Computed values

r²SCAN predicts that the (101) tetragonal ScCuOS surface (P4/nmm) (9.9 Å film) has a γ$_{surf}$ of 0.45 J/m^2. r²SCAN gives the (11$\bar{2}$0) trigonal TiCo$_{2}$P$_{2}$ surface (P$\bar{3}$m1) (3.6 Å film) a γ$_{surf}$ of 1.75 J/m^2. r²SCAN predicts that the (11$\bar{2}$0) trigonal InAl$_{3}$As$_{3}$Sb surface (P3m1) (10.4 Å film) has a γ$_{surf}$ of 0.57 J/m^2. r²SCAN gives the (110) surface of La2PdIn2 (C2/m) (11.2 Å film) a γ$_{surf}$ of 0.93 J/m^2.